Simulation summary

AgF11Ir2 (space group I4/mcm, #140) by r2SCAN → pressure coefficient of the band gap dE_g/dP -13.2 meV/GPa, computed slope of E_g versus the natural logarithm of volume 0.41 eV, computed volume deformation potential of the minimum direct band gap 0.38 eV, d ln M/d ln V 0.18, B 31.1 GPa
YAg6Ga2 (space group P4/mmm) by r2SCAN → real part of the dielectric function at 633 nm -14, dielectric loss factor ε″ at 633 nm wavelength 11